Calculated properties

- Zr4N3O in Cmmm, no. 65: PBEsol transverse wave speed c_T in a polycrystalline solid 4.259 km/s, Debye temperature from elastic constants 619.5 K
- Ca2Ru2O7 in I4_1/amd, no. 141, lead dopant on a ruthenium site, 1 in 8: vdW-DF2 (remark: doubtful: it includes the strain energy of another functional's geometry) energy of substitution 2.4 eV
- Ga2AlN3 in Pm, no. 6: HSE06 a 5.452 Å, cell parameter along the b axis 3.150 Å, c-axis lattice parameter 7.713 Å
- ScRh3C in Pm-3m, no. 221, magnesium dopant on a scandium site, 1 in 8: r2SCAN+D3(BJ)-ATM (remark: doubtful) total spin moment m_s of the cell 0.000 μ_B, largest atomic spin magnetic moment 0.000 μ_B
- Tl2LiAgBr2Cl2 in Pmm2: B3PW91 atomic volume 30 Å³ per atom
- niobium diselenide (NbSe2) in P6_3/mmc, no. 194, yttrium dopant on a niobium site (site 2 of 2), 1 in 12: r2SCAN+D3(BJ)-ATM density of electronic states g(E) within roughly 0.4 eV on either side of the Fermi level 0.572 states/eV per atom
- Ti6Ga2P in P-62m, no. 189, indium dopant on a gallium site, 1 in 6: optB86b-vdW density of electronic states g(E) within roughly 0.4 eV on either side of the Fermi level 1.020 states/eV per atom
- KScS2 in R-3m, N substituting for S, 5.56% N: r2SCAN+D3(BJ) computed widest gap in the density of states around E_F 2.186 eV, computed E_LUMO − E_HOMO 0.000 eV
- Sr3IrN3 in P6_3/m, no. 176, oxygen dopant on a nitrogen site, 1 in 12: HSE06 energy of substitution -3.0 eV
- Sn2HgS3(100) surface in I4/mmm, no. 139, 5.9 Å film: HSE06 computed band gap 0.0 eV
- V2MoFe in P4/mmm, no. 123, neutral carbon interstitial, 32-atom cell: r2SCAN maximum displacement of a host atom from its unrelaxed position 0.351 Å
- Ba2Mg2Ga(010) surface in C2/c, no. 15, 11.1 Å film: PBEsol work function 3.0 eV